Computed values

AgFHNO3 (P212121, No. 19); DFT (r2SCAN); V/N: 11 Å3/atom
Fe12N3Pd4 (Im-3m, No. 229); DFT (r2SCAN); magnetic moment: 1.8 Bohr magnetons per atom
Hg4SiO4 (P-1); r²SCAN+rVV10; E_form: -1.2 eV per atom
PtTi2Te4 (Cm); r²SCAN+rVV10; V/N: 26 Å3/atom
Ir2Pd2S5 (P1, No. 1); r²SCAN+rVV10; E_form: -0.4 eV per atom
SnMo2O6 (C2/c); r²SCAN+U+rVV10; E_form: -1.9 eV per atom
Co2LiRh (C2/m, No. 12); DFT (r2SCAN); maximum local magnetic moment: 2.10 Bohr magnetons; saturation magnetisation μ_0M_s: 1.02 T; absolute DOS spin polarization at EF: 54 %; energy gain of the FM state over the most stable alternative spin configuration: 39 meV per magnetic atom
NiInO3 (R3); r²SCAN+U; V/N: 11 Å3/atom
Ga7Ge2 (C2/m, No. 12); DFT (r2SCAN); density ρ: 5.80 g/cc; ΔE vs. competing phases: 36 meV atom⁻¹; atomization energy per atom: 3.03 eV per atom; Fermi-level density of states: 0.18 per eV per atom
CoF7NiSc (P21212, No. 18); r²SCAN+U; maximum local magnetic moment: 2.65 Bohr magnetons; saturation magnetisation μ_0M_s: 0.00 T; energy gain of the FM state over the most stable alternative spin configuration: -16 meV per magnetic atom
GdO4Zr (P-1, No. 2); DFT (r2SCAN) (remark: the magnetic order is undecided); maximum local magnetic moment: 6.87 Bohr magnetons; saturation magnetisation μ_0M_s: 0.17 T; energy gain of the FM state over the most stable alternative spin configuration: -6 meV per magnetic atom
PbNiO3 (R-3); r²SCAN+U; V/N: 12 Å3/atom